First-principles data

[r²SCAN ΔSCF on r²SCAN+rVV10 geometries] (101)-oriented α-cristobalite SiO2 with a single-silanol surface concentration of 4.9 × 10¹⁴ cm⁻², C atom (in a molecule with no bond to the surface; bonded to H, 2 C and Ru; one of 5 alike) of intact adsorbed RuCpEt(CO)2, adsorbate coverage of 0.61 per nm² (remark: its lab check passed, but had no case like this): C 1s core ionization energy (relative to the vacuum level of the surface with no adsorbate, calibrated using one experimental peak) = 290.73 eV
[r²SCAN ΔSCF on r²SCAN+rVV10 geometries] hydroxylated (-111) surface of monoclinic HfO2 with 2.3 terminal and 2.3 bridging OH groups per nm², C atom (in C2H6Al; bonded to 3 H and Al, and to Hf of the surface) of the adsorbed product of the step O-H* + AlMe3 → O-AlMe2* + CH4, adsorbate coverage of 0.76 per nm² (remark: its lab check passed, but had no case like this; the product may have lower forms): C 1s core ionization energy (relative to the vacuum level of the surface with no adsorbate, calibrated using one experimental peak) = 288.67 eV